Calculated properties

[DFT (PBEsol)] AlGa2Pd4Sc (R-3m, No. 166), (10-10) facet, 3.8 Å film: surface energy = 1.53 J m⁻²
[AM05] AlGa3Zn4Ca2 (C222, No. 21), substitutional Pb impurity at the Ga site (5-fold site), 1 in 9: D(E) averaged from about 0.4 eV below to about 0.4 eV above EF = 0.316 states/eV per atom